Computed values

optB86b-vdW run on Ni8N (Fm-3m) finished: theoretical band gap = 0.0 eV
r²SCAN+rVV10 run on MoInO4 (Cmmm) finished: net magnetic moment = 0.2 μB per atom
DFT-PBEsol run on Na2NiPd2Se4 (Fmmm) finished: highest zone-centre vibration of the computed cell = 298.3 cm⁻¹, energy of mixing from Na2Pd3Se4 and Na2Ni3Se4 in the Fmmm structure = -0.175 meV/atom
DFT-PBEsol run on Ca4Sn2Te3Se3 (C2/m) (remark: doubtful: it relaxed to a cell whose proportions differ from the given one's by over 8%) finished: hole mass (harmonic mean over directions) = 0.345 m_e, shear modulus (Hill average) = 26.43 GPa, Young's modulus (Hill average) = 66.56 GPa, highest zone-centre vibration of the computed cell = 235.6 cm⁻¹, energy of mixing from Ca2SnTe3 and Ca2SnSe3 in the P-3m1 structure = 23.55 meV/atom, Poisson's ratio (Hill average) = 0.259
r²SCAN+SOC run on HfTiN2 (Pmma) finished: density of states within about 0.2 eV of the Fermi level = 0.328 states/eV per atom
DFT-PBEsol run on spinel cadmium indate, +2.4% biaxial strain in the (111) plane, other dimensions held finished: lowest optical phonon at the zone centre (negative if imaginary) = 84.42 cm⁻¹
G0W0+BSE run on calcium peroxide (C2/c), -4.5% biaxial strain in the (001) plane, other dimensions held finished: binding energy of the lowest direct exciton = 1.699 eV, energy of the lowest bright exciton = 4.636 eV, refractive index at 589 nm with excitons = 1.857 [experimental value: unstrained CaO2 (tetragonal, I4/mmm): refractive index 1.895 (at 589 nm)]
DFT-HSE06 run on Zr6Ti4AgAu (I4/mmm) finished: lowest optical phonon at the zone centre (negative if imaginary) = 61.91 cm⁻¹